Computed values

| Formula | Case | Theory | Remark | q_F (IAO, ground state) [e] |
|---|---|---|---|---|
| a-HfO$_{2}$ on monolayer MoS$_{2}$ | added F atom (bonded to 2 Hf at 2.07 to 2.18 Å with an angle of 100°; 1.0 Å into the amorphous HfO2 from the interface) at an O vacancy with added F (charge +1; 1.0 Å into the amorphous HfO2 from the interface) in a stack | HSE06 on HSE06+D3(BJ) geometries | one small model of the interface | -0.50 |